Simulation summary

Calculations on tetragonal Tl2NaRbTe4 [I422, No. 97] with r²SCAN+rVV10 yield a density of 6.28 g/cm³, an energy above competing phases of 48 meV/atom and a cohesive energy of 2.66 eV/atom. With r2SCAN, we obtain for hexagonal BeSrGe [P-6m2, No. 187] a density of 4.26 g/cm³, a cohesive energy of 3.59 eV/atom and a states at Fermi level of 0.32 per eV per atom. With r2SCAN, we obtain for Na2GeO3 [C2/c] (no spin) a density of 4.43 g/cm³ and a cohesive energy of 4.31 eV/atom. In experiments on Na2GeO3 (phase not stated), the density is 3.31 g/cm³ (monoclinic). With r2SCAN, we obtain for LiCo2FeS4 [Pc] a density of 3.41 g/cm³, an energy above competing phases of 18 meV/atom and a cohesive energy of 4.15 eV/atom. With r2SCAN, we obtain for hexagonal Ni4ScB [P6/mmm, No. 191] a density of 7.03 g/cm³, an energy above competing phases of 12 meV/atom, a cohesive energy of 5.25 eV/atom and a states at Fermi level of 0.41 per eV per atom. Calculations on monoclinic RuAgF7 [P2_1/m, No. 11] with r²SCAN+rVV10 yield a density of 4.33 g/cm³, an energy above competing phases of 12 meV/atom and a cohesive energy of 3.54 eV/atom. With r²SCAN+rVV10, we obtain for orthorhombic NO2Br [Pnma, No. 62] a density of 2.79 g/cm³, an energy above competing phases of 79 meV/atom and a cohesive energy of 3.09 eV/atom. Calculations on tetragonal Al4Pd8Ca [I4/mmm, No. 139] with PBE yield a density of 7.95 g/cm³, an energy above competing phases of 57 meV/atom, a cohesive energy of 4.25 eV/atom and a states at Fermi level of 0.33 per eV per atom. With r2SCAN, we obtain for tetragonal CuBr [P4/nmm, No. 129] a density of 5.23 g/cm³, an energy above competing phases of 51 meV/atom and a cohesive energy of 2.94 eV/atom. In experiments on CuBr (F-43m), the cohesive energy is 2.9 eV per atom. In experiments on CuBr (γ, F-43m), the density is 5.132 g/cm³ (289 K, pycnometry). With r²SCAN+U, we obtain for orthorhombic MnF4 [Cmce, No. 64] a density of 3.72 g/cm³. Calculations on Cr [Im-3m] (no spin) with r2SCAN yield a density of 7.63 g/cm³, a cohesive energy of 3.23 eV/atom and a states at Fermi level of 0.585 per eV per atom. In experiments on Cr (Im-3m), the cohesive energy is 4.11 eV per atom (sublimation energy). In experiments on Cr (bcc, Im-3m), the density is 7.2 g/cm³. Calculations on tetragonal GaIr2FeMn6 [I4_1md, No. 109] with r2SCAN yield a density of 10.21 g/cm³, an energy above competing phases of 35 meV/atom, a cohesive energy of 4.41 eV/atom and a states at Fermi level of 0.53 per eV per atom. With r2SCAN, we obtain for orthorhombic LiBC3 [Fmmm, No. 69] a density of 2.07 g/cm³, an energy above competing phases of 46 meV/atom, a cohesive energy of 6.34 eV/atom and a states at Fermi level of 0.027 per eV per atom. Calculations on cubic CoVTi2 [F-43m, No. 216] with r2SCAN yield a density of 5.99 g/cm³, a cohesive energy of 4.67 eV/atom and a states at Fermi level of 1.22 per eV per atom. With PBE, we obtain for BaLuInBr6 [P-31c] a density of 4.21 g/cm³, an energy above competing phases of 36 meV/atom and a cohesive energy of 3.54 eV/atom. With PBEsol, we obtain for Na2CuAs [Cmcm] a density of 3.74 g/cm³. Calculations on monoclinic HgEu2O4 [C2/m, No. 12] with r2SCAN yield a density of 7.25 g/cm³, an energy above competing phases of 50 meV/atom, a cohesive energy of 4.65 eV/atom and a states at Fermi level of 0.10 per eV per atom. With r²SCAN+D4, we obtain for monoclinic C7N2S2F5 [C2/c, No. 15] a density of 2.12 g/cm³ and an energy above competing phases of 349 meV/atom. With r²SCAN+rVV10, we obtain for rhombohedral Y3Na3Po2Se4 [R3m, No. 160] a density of 5.31 g/cm³, an energy above competing phases of 31 meV/atom and a cohesive energy of 4.41 eV/atom. With r2SCAN, we obtain for hexagonal AuSrSi [P-6m2, No. 187] a density of 7.06 g/cm³, a cohesive energy of 4.00 eV/atom and a states at Fermi level of 0.58 per eV per atom. Calculations on Fe6ZnInH2 [P4/mmm] with r2SCAN yield a density of 8.08 g/cm³, an energy above competing phases of 44 meV/atom, a cohesive energy of 3.62 eV/atom and a states at Fermi level of 0.33 per eV per atom. With r2SCAN, we obtain for Na3Tl5S8 [P422] a density of 5.77 g/cm³, an energy above competing phases of 42 meV/atom and a cohesive energy of 2.89 eV/atom. Calculations on rhombohedral CoLiCs2Cl6 [R-3m, No. 166] with r²SCAN+rVV10 yield a density of 3.65 g/cm³, an energy above competing phases of 21 meV/atom and a cohesive energy of 3.39 eV/atom. Calculations on MoN [R3m] with r2SCAN yield a density of 9.10 g/cm³, a cohesive energy of 5.64 eV/atom and a states at Fermi level of 0.53 per eV per atom. As measured, MoN (hexagonal) has a density of 9.2 g/cm³ (298 K).